First-principles data

crystal & symmetry & method & result \\
\hline
ZnRhLa & P-62m & r²SCAN & mean Bader charge (La) 1.36 e; mean Bader charge (Rh) -1.27 e; mean Bader charge (Zn) -0.09 e \\
Sr2ScTaO6 & C2/m & r2SCAN shifted to the HSE06 gap & refractive index at 589 nm (along b) 2.04; refractive index at 589 nm (perpendicular to the bc plane) 2.04; refractive index at 589 nm (along c) 2.05 \\